formula & space group & functional & remark & result & experiment \\
\hline
Zr2ZnSi & Amm2 & PBEsol & without LO-TO splitting & highest optical phonon frequency at Γ 363 1/cm & - \\
InGaP$_{2}$ & No. 156 & HSE06@PBE & - & calculated direct gap E$_{g}$,dir 1.353 eV & Ga0.5In0.5P (alloy, F-43m): band gap = 1.92 eV (298 K, totally disordered alloy, near 1:1 Ga:In) \\